Simulation summary

Within PBEsol, YPt₃P (yttrium platinum phosphide) [P4mm] ((001)-plane biaxial strain: -3%) is found to have a lowest optical-branch frequency at the BZ center (negative for an imaginary mode) of 84.55 cm⁻¹. Mg₂YAg intermetallic [F4̄3m] was studied in optB86b-vdW (remark: without LO-TO splitting), where its top zone-centre optical mode equals 247 cm⁻¹. CsNaLi4AsP [Pmm2] was studied in HSE06, where its calculated VBM–CBM gap equals 0.92 eV. HgHfPd intermetallic [P4/nmm] was studied in HSE06, where its E_f equals -0.48 eV/atom.